| Formula | System | Functional | Force pulling the Br back (at 18.39 fs) [eV/Å] | Force pulling the Br back (at 38.19 fs) [eV/Å] | Force pulling the Br back (at 62.39 fs) [eV/Å] | Force pulling the Br back (at 93.19 fs) [eV/Å] | Force pulling the Br back (at 132.79 fs) [eV/Å] |
|---|---|---|---|---|---|---|---|
| germanium (100) (clean p(2×2) asymmetric-dimer starting surface, HBr uptake 3.1 nm⁻²) | recoil ejection of Br from the surface, outermost Br atom with 1 Br-Ge bond to the surface, 3.901 eV recoil along the outward surface normal, 1.28 nm² cell, 0 K, single trajectory | r²SCAN molecular dynamics | 1.98 | 1.80 | 1.43 | 0.88 | 0.35 |